DFT results

rev-vdW-DF2 gives an adlayer of atomic Si on Ru(10-11) (0.93 nm² cell) an eΦ at an adsorbate coverage of 17.3 per nm² of 4.85 eV, a layer-averaged Bader charge of the adsorbates at a surface density of 17.3 nm⁻² of 0.24 e, an eΦ at an adsorbate coverage of 19.4 per nm² of 4.61 eV and a layer-averaged Bader charge of the adsorbates at a surface density of 19.4 nm⁻² of 0.23 e.